HISS predicts that a sheet of C2N2H5Cl [Cmc2_1] (2-layer stack) has a computed band-gap energy of 6.5 eV.

HSE06 predicts that the (100) surface of CsO2Cl [Cmcm] (16.2 Å film) has a computed band-gap energy of 4.2 eV.

HSE06 predicts that LaPdGaAl2 [Imm2] has a computed band-gap energy of 0.0 eV.

HSE06 gives a (110) film of TiNbMnRu (ca. 9 Å thick, outermost manganese exchanged for nickel) a computed band-gap energy of 0.0 eV.

HSE06 predicts that the TaPd6Cu5 (010) surface [Cmmm] (17.6 Å thick layer) has a computed band-gap energy of 0.0 eV.

HSE06 gives the Ca2Rh6B (111) surface [Fm-3m] (4.7 Å thick layer) a computed band-gap energy of 0.0 eV.

r2SCAN+D3(BJ) gives the (110) surface of CaInN [P4/nmm] (10.2 Å film) a computed band-gap energy of 0.0 eV.

HISS gives Pd2AuBi [Fm-3m] a computed band-gap energy of 0.0 eV.

HSE06 predicts that the (110) surface of MnFe2F8 [I-42m] (10.0 Å film) (remark: not the ground state) has a computed band-gap energy of 2.6 eV.

r2SCAN gives a (110) film of ThIrBi (about 7 Å thick) a computed band-gap energy of 0.0 eV.

HSE06 gives the FrCdI3 (001) surface [C2/m] (12.2 Å thick layer) a computed band-gap energy of 4.1 eV.

HSE06 predicts that the (110) surface of V8AlGe2 [C2/m] (7.9 Å film) has a computed band-gap energy of 0.0 eV.

HSE12 predicts that a (100) film of YCo2BGe (approximately 7 Å thick, indexed in the ordered unit cell, with Cu on the outermost Co sites) has a computed band-gap energy of 0.0 eV.

HSE06 gives the TiRhCu (110) surface [I4mm] (11.1 Å thick layer) a computed band-gap energy of 0.0 eV.

HSE06 predicts that a (001) film of Pt2NiCu3 (approximately 11 Å thick, indexed in the ordered unit cell, with Ru on the outermost Cu sites) has a computed band-gap energy of 0.0 eV.

AM05 gives In2GaTe3 [C2/m] a computed band-gap energy of 0.0 eV.

PBEsol+D3(BJ) gives the Ba5Ag (101) surface [P4/mmm] (8.1 Å thick layer) a computed band-gap energy of 0.0 eV.

r2SCAN gives the (001) surface of Mo2As3 [P21/m] (8.6 Å film) a computed band-gap energy of 0.0 eV.

HSE12s+SOC gives the SrGeN2 (001) surface [P2_1/c] (13.1 Å thick layer) a computed band-gap energy of 2.6 eV.

r2SCAN+SOC predicts that LaYAgCu [F-43m] has a computed band-gap energy of 0.0 eV.

HSE06 gives the NbRu4CuAl4 (010) surface [Amm2] (8.4 Å thick layer) a computed band-gap energy of 0.0 eV.

HSE12 gives the MoMnGaC (11-20) surface [P-3m1] (4.4 Å thick layer) a computed band-gap energy of 0.0 eV.

r2SCAN+D3(BJ) predicts that the CuIn2AsS2 (100) surface [I-4m2] (4.1 Å thick layer) has a computed band-gap energy of 1.1 eV.

BEEF-vdW gives the Sc3SiN (100) surface [P4/mbm] (12.1 Å thick layer) a computed band-gap energy of 0.0 eV.

HISS predicts that the FrNa2SbS4 (100) surface [I-42m] (11.0 Å thick layer) has a computed band-gap energy of 3.9 eV.

optB88-vdW predicts that a (110) film of BaGa2Al4 (approximately 9 Å thick, indexed in the ordered unit cell, with Ge on the outermost Ga sites) has a computed band-gap energy of 0.0 eV.

HSE06 predicts that the Mg4AgGa5 (101) surface [P4/mmm] (11.9 Å thick layer) has a computed band-gap energy of 0.0 eV.

PBEsol predicts that the (001) surface of YCu4 [I4/mmm] (4.4 Å film) has a computed band-gap energy of 0.0 eV.

r2SCAN predicts that the CsTiTe2 (001) surface [C2/c] (8.8 Å thick layer) has a computed band-gap energy of 0.5 eV.

HSE06 predicts that BaS2O [Aea2] has a computed band-gap energy of 2.4 eV.

evGW0@r2SCAN gives Ta3NbS10 [P1] a computed band-gap energy of 1.1 eV.

HSE06 gives Pd2Te [I4/mmm] a computed band-gap energy of 0.0 eV.